DFT results

According to harmonic transition-state theory on rev-vdW-DF2, the reaction Al(CH3)2* + RuCl4* → Al(CH3)2Cl* + RuCl3* on Ru(0001) (remark: this method missed its lab check on barriers; only an estimate, as no saddle converged) has a log₁₀(k_1/s⁻¹), forward step, per site with θ = 1 for each adsorbed reactant, T = 200 °C of 7.4, a log₁₀(k_1/s⁻¹), forward step, per site with θ = 1 for each adsorbed reactant, T = 300 °C of 8.3, a log₁₀(k_1/s⁻¹), forward step, per site with θ = 1 for each adsorbed reactant, T = 400 °C of 8.9 and a common logarithm of the rate constant of the back reaction in s⁻¹ per site, at 300 °C and unit coverages of 11.6.

At the harmonic transition-state theory on RPBE//rev-vdW-DF2 level, Al(C₂H₅)₂I* → Al(C₂H₅)₂* + I* on the Al-terminated θ-CuAl₂(001) surface shows a log10 of the forward rate constant in s⁻¹ at 200 °C of 9.7, a log10 of the forward rate constant in s⁻¹ at 300 °C of 10.3, a log10 of the forward rate constant in s⁻¹ at 400 °C of 10.7, a common logarithm of the rate constant of the back reaction in s⁻¹ per site, at 300 °C and unit coverages of 13.1 and a reactive sticking coefficient at 300 °C (log10) of -2.9.

At the harmonic transition-state theory on r2SCAN+rVV10//rev-vdW-DF2 level, the reaction cyclo[CCCHCHCH]* → CCHCHCHC* on Al/Ni-terminated NiAl(110) (remark: the same calculation in rev-vdW-DF2 missed its lab check on barriers) shows a log10 of the forward rate constant in s⁻¹ at 200 °C of 5.3, a log10 of the forward rate constant in s⁻¹ at 300 °C of 6.7, a log10 of the forward rate constant in s⁻¹ at 400 °C of 7.6 and a log₁₀ of the backward rate constant k_b (s⁻¹) at 300 °C of 4.9.

At the harmonic transition-state theory on rev-vdW-DF2 level, the reaction Al(CH2CHCH2)(CH3)2* → Al(CH3)2* + CH2CHCH2* on Al/Co-terminated CoAl(110) (remark: this method missed its lab check on barriers; a bond is so stretched that an adsorbate may be little more than its pieces; only an estimate, as no saddle converged) shows a log10 of the forward rate constant in s⁻¹ at 200 °C of 12.4, a log10 of the forward rate constant in s⁻¹ at 300 °C of 12.6 and a log10 of the forward rate constant in s⁻¹ at 400 °C of 12.7.

According to harmonic transition-state theory on optB88-vdW//rev-vdW-DF2, the ALD surface step MoOCl₄* + B* → MoOCl₃* + BCl* on Mo(110) with 23.2 nm⁻² of preadsorbed B (supercell area of 1.12 nm²) (remark: the same calculation in rev-vdW-DF2 missed its lab check on clean surfaces' barriers; an adsorbed state may be short-lived; the barrier may be too high, as the path starts above the reactants' lowest state; DFT didn't follow the whole path) has a log₁₀(k_1/s⁻¹), forward step, per site with θ = 1 for each adsorbed reactant, T = 200 °C of 0.4, a log₁₀(k_1/s⁻¹), forward step, per site with θ = 1 for each adsorbed reactant, T = 300 °C of 2.3 and a log₁₀(k_1/s⁻¹), forward step, per site with θ = 1 for each adsorbed reactant, T = 400 °C of 3.7.

According to harmonic transition-state theory on r2SCAN+rVV10//rev-vdW-DF2, the bond-breaking step that turns adsorbed Al(CH₃)₂ClF into adsorbed Al(CH₃)₂F plus chlorine adatom on Al/Rh-terminated RhAl(110) (remark: the same calculation in rev-vdW-DF2 missed its lab check on barriers) has a log10 of the forward rate constant in s⁻¹ at 200 °C of 8.1, a log10 of the forward rate constant in s⁻¹ at 300 °C of 8.9, a log10 of the forward rate constant in s⁻¹ at 400 °C of 9.5 and a common logarithm of the rate constant of the back reaction in s⁻¹ per site, at 300 °C and unit coverages of 5.8.

According to harmonic transition-state theory on rev-vdW-DF2, Mo(N(CH₃)₂)* → Mo* + N(CH₃)₂* on the Si-terminated Mo₅Si₃(110) surface (remark: this method missed its lab check on barriers) has a log10 of the forward rate constant in s⁻¹ at 200 °C of -2.1, a log10 of the forward rate constant in s⁻¹ at 300 °C of 0.5, a log10 of the forward rate constant in s⁻¹ at 400 °C of 2.2 and a common logarithm of the rate constant of the back reaction in s⁻¹ per site, at 300 °C and unit coverages of 5.3.

At the harmonic transition-state theory on r2SCAN+rVV10//rev-vdW-DF2 level, CCHCHCCHCHCH₂CO(a) → CCHCHCCHCHCHCO(a) + H(a) on the Rh(211) facet (remark: the same calculation in rev-vdW-DF2 missed its lab check on barriers; the slab's lower magnetic state isn't used) shows a log10 of the forward rate constant in s⁻¹ at 200 °C of 6.3, a log10 of the forward rate constant in s⁻¹ at 300 °C of 7.5, a log10 of the forward rate constant in s⁻¹ at 400 °C of 8.4 and a common logarithm of the rate constant of the back reaction in s⁻¹ per site, at 300 °C and unit coverages of 4.6.

According to harmonic transition-state theory on rev-vdW-DF2, the bond-breaking step that turns adsorbed CH₂NH into adsorbed CH₂N plus hydrogen adatom on Ni/Si-terminated NiSi(111) (remark: this method missed its lab check on barriers) has a log10 of the forward rate constant in s⁻¹ at 200 °C of -0.6, a log10 of the forward rate constant in s⁻¹ at 300 °C of 1.9, a log10 of the forward rate constant in s⁻¹ at 400 °C of 3.6, a common logarithm of the rate constant of the back reaction in s⁻¹ per site, at 300 °C and unit coverages of 0.4 and a reactive sticking coefficient at 300 °C (log10) of 0.0.

According to harmonic transition-state theory on r2SCAN+rVV10//rev-vdW-DF2, loss of one H atom from adsorbed Si₃H₈ to the surface, forming SiH₃SiHSiH₃* and H*, on Si-terminated WSi₂(112) in the tetragonal phase (remark: the same calculation in rev-vdW-DF2 missed its lab check on barriers) has a log10 of the forward rate constant in s⁻¹ at 200 °C of 9.4, a log10 of the forward rate constant in s⁻¹ at 300 °C of 9.8, a log10 of the forward rate constant in s⁻¹ at 400 °C of 10.2, a common logarithm of the rate constant of the back reaction in s⁻¹ per site, at 300 °C and unit coverages of -2.8 and a reactive sticking coefficient at 300 °C (log10) of -2.3.

According to harmonic transition-state theory on rev-vdW-DF2, the reaction SiI2OCH3* → CH3O* + SiI2* on Si-terminated NbSi2(10-12) (remark: this method missed its lab check on barriers) has a log10 of the forward rate constant in s⁻¹ at 200 °C of 9.6, a log10 of the forward rate constant in s⁻¹ at 300 °C of 10.2 and a log10 of the forward rate constant in s⁻¹ at 400 °C of 10.6.

At the harmonic transition-state theory on optB88-vdW//rev-vdW-DF2 level, CH₃CH₂C(a) → CH₃CHC(a) + H(a) on the Al-terminated (110) face of Al₃Ti (remark: the same calculation in rev-vdW-DF2 missed its lab check on barriers) shows a log10 of the forward rate constant in s⁻¹ at 200 °C of 7.4, a log10 of the forward rate constant in s⁻¹ at 300 °C of 8.3, a log10 of the forward rate constant in s⁻¹ at 400 °C of 8.9 and a common logarithm of the rate constant of the back reaction in s⁻¹ per site, at 300 °C and unit coverages of 10.0.

According to harmonic transition-state theory on RPBE//rev-vdW-DF2, the reaction SiF* + H* → HF* + Si* on Ru/Si-terminated CsCl-type RuSi(110) has a log₁₀(k_1/s⁻¹), forward step, per site with θ = 1 for each adsorbed reactant, T = 200 °C of -9.0, a log₁₀(k_1/s⁻¹), forward step, per site with θ = 1 for each adsorbed reactant, T = 300 °C of -5.2, a log₁₀(k_1/s⁻¹), forward step, per site with θ = 1 for each adsorbed reactant, T = 400 °C of -2.6 and a common logarithm of the rate constant of the back reaction in s⁻¹ per site, at 300 °C and unit coverages of 7.9.

According to harmonic transition-state theory on r2SCAN+rVV10//rev-vdW-DF2, the reaction SiCl3F* → SiCl3* + F* on Si-terminated TaSi2(10-12) (remark: the same calculation in rev-vdW-DF2 missed its lab check on barriers; the saddle is mainly another motion than the bond's breaking) has a log10 of the forward rate constant in s⁻¹ at 200 °C of 4.8, a log10 of the forward rate constant in s⁻¹ at 300 °C of 6.1, a log10 of the forward rate constant in s⁻¹ at 400 °C of 6.9, a common logarithm of the rate constant of the back reaction in s⁻¹ per site, at 300 °C and unit coverages of 3.0 and a reactive sticking coefficient at 300 °C (log10) of -6.9.

According to harmonic transition-state theory on optB88-vdW//rev-vdW-DF2, the reaction CH2NH* → CH2N* + H* on Al-terminated Al3Ta(110) (remark: the same calculation in rev-vdW-DF2 missed its lab check on barriers) has a log10 of the forward rate constant in s⁻¹ at 200 °C of 1.3, a log10 of the forward rate constant in s⁻¹ at 300 °C of 3.5, a log10 of the forward rate constant in s⁻¹ at 400 °C of 5.0, a common logarithm of the rate constant of the back reaction in s⁻¹ per site, at 300 °C and unit coverages of 3.2 and a reactive sticking coefficient at 300 °C (log10) of -1.1.

According to harmonic transition-state theory on optB88-vdW//rev-vdW-DF2, the bond-breaking step that turns adsorbed CH₂CHC into adsorbed CHCHC plus hydrogen adatom on Al/Sc-terminated Al₃Sc(111) (remark: the same calculation in rev-vdW-DF2 missed its lab check on barriers) has a log10 of the forward rate constant in s⁻¹ at 200 °C of 8.2, a log10 of the forward rate constant in s⁻¹ at 300 °C of 9.0, a log10 of the forward rate constant in s⁻¹ at 400 °C of 9.5 and a common logarithm of the rate constant of the back reaction in s⁻¹ per site, at 300 °C and unit coverages of 6.3.

According to harmonic transition-state theory on optB88-vdW//rev-vdW-DF2, dissociation of adsorbed N₂H₄ into 2 adsorbed NH₂ on Ir(211) (remark: the same calculation in rev-vdW-DF2 missed its lab check on barriers) has a log10 of the forward rate constant in s⁻¹ at 200 °C of 12.6, a log10 of the forward rate constant in s⁻¹ at 300 °C of 12.8, a log10 of the forward rate constant in s⁻¹ at 400 °C of 12.9, a common logarithm of the rate constant of the back reaction in s⁻¹ per site, at 300 °C and unit coverages of -9.2 and a reactive sticking coefficient at 300 °C (log10) of 0.0.

According to harmonic transition-state theory on rev-vdW-DF2, the MoCl₄ + SiH₃ → MoCl₃ + SiH₃Cl reaction with all species adsorbed on Si-terminated Mo₃Si(110) (remark: this method missed its lab check on barriers) has a log₁₀(k_1/s⁻¹), forward step, per site with θ = 1 for each adsorbed reactant, T = 200 °C of 4.7, a log₁₀(k_1/s⁻¹), forward step, per site with θ = 1 for each adsorbed reactant, T = 300 °C of 6.1, a log₁₀(k_1/s⁻¹), forward step, per site with θ = 1 for each adsorbed reactant, T = 400 °C of 7.1 and a common logarithm of the rate constant of the back reaction in s⁻¹ per site, at 300 °C and unit coverages of 1.2.

At the harmonic transition-state theory on r2SCAN+rVV10//rev-vdW-DF2 level, the reaction RhCp(CO)* → Rh(Cp)* + CO* on Si-terminated MnP-type RhSi(011) (axes b < a < c) (remark: the same calculation in rev-vdW-DF2 missed its lab check on barriers) shows a log10 of the forward rate constant in s⁻¹ at 200 °C of 12.2, a log10 of the forward rate constant in s⁻¹ at 300 °C of 12.3, a log10 of the forward rate constant in s⁻¹ at 400 °C of 12.4 and a common logarithm of the rate constant of the back reaction in s⁻¹ per site, at 300 °C and unit coverages of 11.6.

According to harmonic transition-state theory on RPBE//rev-vdW-DF2, dissociation of adsorbed SiF₂ into adsorbed SiF and an adsorbed F atom on Si-terminated PtSi(011) (axes b < a < c) has a log10 of the forward rate constant in s⁻¹ at 200 °C of 3.6, a log10 of the forward rate constant in s⁻¹ at 300 °C of 5.2, a log10 of the forward rate constant in s⁻¹ at 400 °C of 6.3, a common logarithm of the rate constant of the back reaction in s⁻¹ per site, at 300 °C and unit coverages of 2.7 and a reactive sticking coefficient at 300 °C (log10) of -0.2.

At the harmonic transition-state theory on RPBE//rev-vdW-DF2 level, CH₃CH(CH)NC(CH₃)NCH(CH₃)CH₃(a) → CH₃CH(CH)NC(CH₃)NCH(CH₂)CH₃(a) + H(a) on the Co(0001) facet shows a log10 of the forward rate constant in s⁻¹ at 200 °C of 4.2, a log10 of the forward rate constant in s⁻¹ at 300 °C of 5.7, a log10 of the forward rate constant in s⁻¹ at 400 °C of 6.8 and a common logarithm of the rate constant of the back reaction in s⁻¹ per site, at 300 °C and unit coverages of 8.5.

At the harmonic transition-state theory on optB88-vdW//rev-vdW-DF2 level, the bond-breaking step that turns adsorbed CH₃CHCH into adsorbed CH₂CHCH plus hydrogen adatom on Co/Si-terminated CoSi₂(110) (remark: the same calculation in rev-vdW-DF2 missed its lab check on barriers) shows a log10 of the forward rate constant in s⁻¹ at 200 °C of 3.2, a log10 of the forward rate constant in s⁻¹ at 300 °C of 4.8, a log10 of the forward rate constant in s⁻¹ at 400 °C of 5.9 and a common logarithm of the rate constant of the back reaction in s⁻¹ per site, at 300 °C and unit coverages of 5.6.

At the harmonic transition-state theory on optB88-vdW//rev-vdW-DF2 level, the CH₃CH(CH₂)NCHCNCCH₂* → CH₃CH(CH₂)NCHCNC* + CH₂* reaction on nickel-terminated δ-Ni₂Si(100) (axes b < a < c) (remark: the same calculation in rev-vdW-DF2 missed its lab check on barriers) shows a log10 of the forward rate constant in s⁻¹ at 200 °C of -1.8, a log10 of the forward rate constant in s⁻¹ at 300 °C of 0.8, a log10 of the forward rate constant in s⁻¹ at 400 °C of 2.6 and a common logarithm of the rate constant of the back reaction in s⁻¹ per site, at 300 °C and unit coverages of 3.3.

According to harmonic transition-state theory on r2SCAN+rVV10//rev-vdW-DF2, the reaction NH2N* → NHN* + H* on Ni(111) (remark: the same calculation in rev-vdW-DF2 missed its lab check on barriers) has a log10 of the forward rate constant in s⁻¹ at 200 °C of 2.8, a log10 of the forward rate constant in s⁻¹ at 300 °C of 4.5, a log10 of the forward rate constant in s⁻¹ at 400 °C of 5.7 and a common logarithm of the rate constant of the back reaction in s⁻¹ per site, at 300 °C and unit coverages of 5.1.

According to harmonic transition-state theory on optB88-vdW//rev-vdW-DF2, the reaction Co(PF3)4* → Co(PF3)3* + PF3* on Co/Si-terminated CoSi(100) (remark: the same calculation in rev-vdW-DF2 missed its lab check on barriers; the path may rise further; only an estimate, as no saddle converged) has a log10 of the forward rate constant in s⁻¹ at 200 °C of 8.1, a log10 of the forward rate constant in s⁻¹ at 300 °C of 8.7, a log10 of the forward rate constant in s⁻¹ at 400 °C of 9.0 and a common logarithm of the rate constant of the back reaction in s⁻¹ per site, at 300 °C and unit coverages of -11.0.

At the harmonic transition-state theory on rev-vdW-DF2 level, the reaction Sc(Cp)* → Sc* + (Cp)* on Sc/Si-terminated ScSi(010) (axes c < a < b) (remark: this method missed its lab check on barriers; the program warned about an electronic state; DFT didn't follow the whole path) shows a log10 of the forward rate constant in s⁻¹ at 200 °C of -0.1, a log10 of the forward rate constant in s⁻¹ at 300 °C of 2.2, a log10 of the forward rate constant in s⁻¹ at 400 °C of 3.7 and a common logarithm of the rate constant of the back reaction in s⁻¹ per site, at 300 °C and unit coverages of 9.1.

According to harmonic transition-state theory on optB88-vdW//rev-vdW-DF2, CH₂NH* → CHNH* + H* on the Si/Ti-terminated C54-TiSi₂(131) surface (lattice parameters a < b < c) (remark: the same calculation in rev-vdW-DF2 missed its lab check on barriers) has a log10 of the forward rate constant in s⁻¹ at 200 °C of 7.7, a log10 of the forward rate constant in s⁻¹ at 300 °C of 8.7, a log10 of the forward rate constant in s⁻¹ at 400 °C of 9.4, a common logarithm of the rate constant of the back reaction in s⁻¹ per site, at 300 °C and unit coverages of 9.0 and a reactive sticking coefficient at 300 °C (log10) of 0.0.

According to harmonic transition-state theory on RPBE//rev-vdW-DF2, the reaction CH3CH2I* → CH3CHI* + H* on Cu(111) (remark: the reactant is unbound in this method, so this means little) has a log10 of the forward rate constant in s⁻¹ at 200 °C of -5.0, a log10 of the forward rate constant in s⁻¹ at 300 °C of -2.0 and a log10 of the forward rate constant in s⁻¹ at 400 °C of 0.2.

At the harmonic transition-state theory on rev-vdW-DF2 level, the reaction Ti(NH3)(Cp)* → Ti(NH2)(Cp)* + H* on N/Ti-terminated TiN(100) (remark: this method missed its lab check on barriers) shows a log10 of the forward rate constant in s⁻¹ at 200 °C of 9.6, a log10 of the forward rate constant in s⁻¹ at 300 °C of 10.0, a log10 of the forward rate constant in s⁻¹ at 400 °C of 10.3 and a common logarithm of the rate constant of the back reaction in s⁻¹ per site, at 300 °C and unit coverages of 3.1.

At the harmonic transition-state theory on rev-vdW-DF2 level, the splitting of adsorbed SiH₃Br into adsorbed SiH₂Br and one hydrogen adatom on the silicon-terminated (210) face of TiSi (axis lengths b < c < a) (remark: this method missed its lab check on barriers; it probably has a faster way to split) shows a log10 of the forward rate constant in s⁻¹ at 200 °C of 11.9, a log10 of the forward rate constant in s⁻¹ at 300 °C of 12.2, a log10 of the forward rate constant in s⁻¹ at 400 °C of 12.3, a common logarithm of the rate constant of the back reaction in s⁻¹ per site, at 300 °C and unit coverages of 11.8 and a reactive sticking coefficient at 300 °C (log10) of 0.0.

At the harmonic transition-state theory on rev-vdW-DF2 level, the decomposition of adsorbed Ta(NH₂)I₂ to adsorbed Ta(NH₂)I and adsorbed I on the nitrogen-terminated (101̄1) face of ε-TaN (remark: this method missed its lab check on barriers) shows a log10 of the forward rate constant in s⁻¹ at 200 °C of 10.9, a log10 of the forward rate constant in s⁻¹ at 300 °C of 11.1, a log10 of the forward rate constant in s⁻¹ at 400 °C of 11.3 and a common logarithm of the rate constant of the back reaction in s⁻¹ per site, at 300 °C and unit coverages of 6.5.

According to harmonic transition-state theory on rev-vdW-DF2, the reaction Al(N(CH3)2)2* → Al(N(CH3)2)* + N(CH3)2* on Al-terminated γ-TiAl(110) (remark: this method missed its lab check on barriers) has a log10 of the forward rate constant in s⁻¹ at 200 °C of 2.4, a log10 of the forward rate constant in s⁻¹ at 300 °C of 4.5, a log10 of the forward rate constant in s⁻¹ at 400 °C of 6.0 and a common logarithm of the rate constant of the back reaction in s⁻¹ per site, at 300 °C and unit coverages of 9.8.